DFT results

crystal & space group & system & functional & remark & E(pair) − E(isolated defects) [eV] \\
\hline
Ba₃CaRu₂O₈Cl & P1 & far pair & PET-OMat-S (machine-learned potential) & - & -0.119 \\
Ta₉Pd₂₅Si₂ & Cm & close pair & MS-B86bl & doubtful: it includes the strain energy of another functional's geometry & 0.947 \\
Ta₃W₃S₆SbTe₅ & Cm & far pair & r²SCAN+D3(BJ) & doubtful: the cells may differ in a second way, such as a distortion that only some of them made, so their differences needn't come from the stated change & -0.104 \\
WAu₉Sn₂ & P1 & close pair & DFT-HSE06 & doubtful: it includes the strain energy of another functional's geometry & -1.722 \\